Computed values

B3LYP-D4/C-PCM with 12 explicit outer waters gives [Ru(C<sub>6</sub>H<sub>4</sub>O<sub>2</sub>)(OH)(H<sub>2</sub>O)<sub>3</sub>]⁰(aq) (octahedral, doublet, ligand bound by 2 phenolic O; ligand, in any protonation state: catecholate) a mean bond length from Ru to the ligand's phenolic O of 2.018 Å, an average Ru–OH bond length of 1.984 Å, a mean Ru–O(water) bond distance of 2.124 Å, a number of hydrogen bonds accepted from the solute by outer-shell water molecules of 6 and a hydrogen-bond number N<sub>HB</sub> (donor: outer waters, acceptor: solute) of 6.